r2SCAN meta-GGA predicts that an O atom (bonded to 1 Ga and 2 Zn; 3.40 Å from the defect) at interstitial H (charge -1; as a hydroxyl; nearest metals Zn at 2.2 Å, Zn at 2.3 Å, Zn at 2.3 Å, Zn at 2.4 Å and Zn at 2.5 Å) in amorphous GaZnO_x (Ga/Zn = 1/5) (remark: not checked against measurements; a learned potential made the glass; it may ionize in a larger cell; metals trap two of the electrons, and in HSE06 such forms are almost never as stable as charge +1; without the cell's charged background, about 0.2 eV higher per unit of positive charge; with the core hole its sign may differ) has an initial-state O 1s binding-energy shift (relative to its element's mean in the defect-free film) of -0.28 eV and an initial-state O 1s binding-energy shift (relative to the same atom without the defect) of -0.05 eV.